- Ba2LaRuO6 (space group C2/m, #12): HSE06 calculated least direct gap 2.55 eV, calculated band gap with spin-orbit coupling 2.41 eV
- ordered Mg0.5Zn0.5S (space group Pna2_1, #33), temperature: 900, bands: hse06, carriers: holes, doping: 19: strained cells' stresses (r2SCAN+rVV10) longitudinal modulus, as AMSET was given it 104 GPa
- Sc2Ni2Sn (space group P4/mbm, #127): r²SCAN spin polarisation of the current, negative for the minority spin 0.00 %, lowest plasma frequency of any direction 3.11 eV, highest plasma frequency of any direction 6.03 eV, resistivity times mean free path 12.6 10⁻¹⁶ Ω m², resistivity times mean free path, along the best axis 7.5 10⁻¹⁶ Ω m², resistivity times mean free path, along the worst axis 19.1 10⁻¹⁶ Ω m²
- CuCrO4 (space group Cmcm, #63): r2SCAN+U (remark: without scattering by spins) lattice thermal conductivity along a at 300 K by the Boltzmann equation in r2SCAN+U 6.46 W/(m K), lattice thermal conductivity along b at 300 K by the Boltzmann equation in r2SCAN+U 2.25 W/(m K), lattice thermal conductivity along c at 300 K by the Boltzmann equation in r2SCAN+U 5.18 W/(m K), lattice thermal conductivity in its best direction at 300 K by the Boltzmann equation in r2SCAN+U 6.46 W/(m K), mean lattice thermal conductivity with one isotope of each element at 300 K by the Boltzmann equation in r2SCAN+U 4.65 W/(m K)
- Y4O4S3 (space group Amm2, #38): a fit to the RPA's screening (on r2SCAN's bands) inverse range of the screening 1.35 Å⁻¹
- MgCd2ZnSe4 (space group I-4, #82): r²SCAN electronic permittivity by r2SCAN 5.77
- Hf3Ru2 (space group P4/mmm, #123): r²SCAN net magnetic moment 0.00 μB/atom
- NiTi2O5 (space group C2/c, #15): Boltzmann equation in r2SCAN+U share of the lattice thermal conductivity that is tunnelling between modes at 300 K by the Boltzmann equation in r2SCAN+U 7.92 %, mean width of the phonons, as a share of their frequency, at 300 K by the Boltzmann equation in r2SCAN+U 2.33 %
- ordered Hg0.75Cd0.25Te (space group P-43m, #215): HSE06 (remark: without spin-orbit coupling) calculated band gap 0.27 eV
- chalcopyrite BeSnAs2 (space group I-42d, #122): r²SCAN volume 22.2 Å³/atom
- Ti2Ni2Sn (space group P4_2/mnm, #136): r2SCAN+rVV10 formation energy -0.52 eV/atom
- Ag2MgO4 (space group I4_1/amd, #141): r2SCAN+U bulk modulus 76 GPa
- Mg2Ta2O7 (space group C2/m, #12): HSE06 calculated band gap 5.57 eV
- Ca2TaMoO6 (space group P21/m): r2SCAN+U volume 12.3 Å³/atom
- AgHgTeCl (space group Pbam): r2SCAN+rVV10 bulk modulus 25 GPa
- Rh4Zn3Sn (space group Im-3m, #229): r²SCAN density 10.68 g/cm³, energy above competing phases 13 meV/atom, cohesive energy 4.19 eV/atom, states at Fermi level 0.31 per eV per atom